DFT results

DFT (r2SCAN) run on Ba4UN4 [C2/m], (001)-oriented surface finished: electron work function = 2.4 eV
DFT (r2SCAN) run on Ti8O13 [C2/m] (remark: the magnetic order is undecided) finished: magnetic moment per atom = 0.1 μB/atom
r2SCAN+rVV10 run on Tl3NbSe4 [I-43m] finished: mass density = 6.99 g cm⁻³, energy relative to the most stable decomposition products = -43 meV per atom, E_coh per atom = 3.76 eV atom⁻¹
Boltzmann equation in r2SCAN+rVV10 run on Ca2MnS3 [Pnma] (remark: without scattering by spins) finished: ratio of κ_L in the most conductive direction to that in the least conductive at 300 K (Boltzmann transport, r²SCAN) = 2.16, smallest eigenvalue of the κ_L tensor at 300 K (r2SCAN-BTE) = 1.47 W/(m K), mean phonon thermal conductivity κ_ph at 300 K calculated using r2SCAN with van der Waals corrections = 2.24 W/(m K)
DFT (r2SCAN) run on Mg5NiPt6 [Immm], (121)-oriented surface finished: surface energy σ = 1.7 J m-2
DFT (r2SCAN) run on TiV2Mo3B4 [Amm2], (001) surface finished: surface energy σ = 3.9 J m-2
r2SCAN, intrinsic part, bands filled at 300 K run on PdSbAs [P2_13] finished: intrinsic spin Hall conductivity calculated with r²SCAN = 54 ħ/e S/cm, collinear spin Hall conductivity from r2SCAN with spins parallel to the spin current = 118 ħ/e S/cm
Meep, on r2SCAN+U with the gap of HSE06 run on NdCu3Fe4O12 [Im-3] finished: wire-grid PER at 365 nm = 8.8 dB, transmittance of the wire-grid polariser at a wavelength of 365 nm = 73 %
r2SCAN+rVV10 run on Ca2CuO2Cl [R-3m], (0001)-oriented surface finished: ionisation energy = 6.0 eV
DFT (r2SCAN) run on Na4GaAl2Si3O12Cl [Cc], (11-1) surface finished: surface energy σ = 1.2 J m-2
a photodiode's simulation (drift-diffusion, with HSE06's gap and carriers and r2SCAN+rVV10's spectrum) run on SrP2 [P21/c] (remark: for evenly absorbed light, since the calculation absorbs none) finished: photodiode cut-off frequency = 7.55 GHz, photocurrent density at saturation = 3410.8 A/cm²
hybrid DFT (HSE06) run on Ga2Si2O7 [C2/m] finished: calculated electronic band gap = 5.7 eV
DFT (r2SCAN) run on Ni2Sb3 [P6_3/mmc], (0001)-oriented surface, spin polarisation off finished: surface energy σ = 0.3 J m-2
perturbation theory (r2SCAN) run on Sr3BiN [Pm-3m] finished: high-frequency dielectric constant ε_∞ used in the AMSET calculation = 9.3
hybrid DFT (HSE06) run on Cu2ZnSiSeS3 [Cm] finished: calculated electronic band gap = 2.3 eV
r2SCAN, from the Fermi surface run on ScNiGe [Pnma] finished: ⟨ħω_p⟩ = 3.54 eV
hybrid DFT (HSE06) run on La3WO7 [Pnma] finished: maximum atomic magnetic moment μ_max = 0.40 Bohr magnetons, magnetic polarization J = 0.07 T, energy gain of the FM state over the most stable alternative spin configuration = 9 meV per magnetic atom
DFT (r2SCAN) run on Ti2GeH [P6_3/mmc] (remark: the magnetic order is undecided) finished: magnetic moment per atom = 0.2 μB/atom
r2SCAN, for the best-conducting or the mean polarisation run on Hf5C4N [C2/m] (remark: above a zero of ε1 at 1.17 eV that is too damped to count) finished: ħω_p of the lowest plasmon (most conductive polarisation or polarisation average) = 16.78 eV
hybrid DFT (HSE06) run on Mg2GaPN4 [Pc] finished: calculated minimum direct band gap = 5.18 eV
a thermal average over PBEsol's bands (fitted to HSE06's) run on SnS2 [P4_2/nmc] finished: valence-band conductivity effective mass based on HSE06 bands = 1.513 m_0
DFT (r2SCAN) run on ordered AlSb0.5P0.5 [I-42d] finished: mass density = 3.49 g cm⁻³, energy relative to the most stable decomposition products = 39 meV per atom, E_coh per atom = 3.75 eV atom⁻¹
r2SCAN+rVV10 run on In2Ga [I4/mcm], (110)-oriented surface finished: electron work function = 4.0 eV
DFT (r2SCAN) run on AgCo4InSe8 [F-43m] finished: mass density = 6.55 g cm⁻³, energy relative to the most stable decomposition products = 23 meV per atom, E_coh per atom = 3.54 eV atom⁻¹